Compound  Symmetry  Functional  Real part of the dielectric function at 633 nm  Imaginary part of the relative permittivity at 633 nm
Sr₃Zn₈  Immm  DFT (r2SCAN)  -15  9.7
CaMg₃  P6₃/mmc  DFT (r2SCAN)  -17  7.9
NdNiIn4  Cmcm  DFT (r2SCAN)  -2.2  27
MgAg4Zn4  I4/mmm  DFT (r2SCAN)  -21  12
Nb2Rh3Pd3  Pmmm  DFT (r2SCAN)  7.8  44
Zr3PdPt2In2Al  Amm2  DFT (r2SCAN)  7.6  32
YNi₅Zn₇  Imm2  DFT (r2SCAN)  -7.3  19
TiSnSe  P4/nmm  DFT (r2SCAN)  16  20
BaPt₂BiSb  P2₁/m  r2SCAN+rVV10  -0.97  12
Y₆Ag₁₆Al₇  Fm3̄m  DFT (r2SCAN)  -9.6  12
La₄Zn₂Ga  R3̄m  DFT (r2SCAN)  -6.1  20
Hf₅MoN₆  C2/m  DFT (r2SCAN)  -17  27
Sc₂PdAgGa₄  Amm2  DFT (r2SCAN)  -0.22  23
Sc₄ZrZn  P4/mmm  DFT (r2SCAN)  -3.8  13
RhPt3Sb4  P2/m  DFT (r2SCAN)  -12  17
MnFeB₂  Pmn2₁  DFT (r2SCAN)  -1.7  23
Pd₂CuAu₃In₃  P6̄2m  DFT (r2SCAN)  -14  8.2
Ba2Ag2Zn15  R-3m  DFT (r2SCAN)  -14  26
LaMg₃Pd₂  P6/mmm  DFT (r2SCAN)  -10  11
LaSnSb₂  C222₁  r2SCAN+rVV10  3.7  24
Pt₉AuSn₂  P4/mmm  DFT (r2SCAN)  -10  35
Tl₂CuAuSe₄  I4̄  r2SCAN+rVV10  3.0  8.3
RuAgP  P4/nmm  DFT (r2SCAN)  21  22
Sc₆PTe₃Se₂  C2/m  DFT (r2SCAN)  1.1  7.0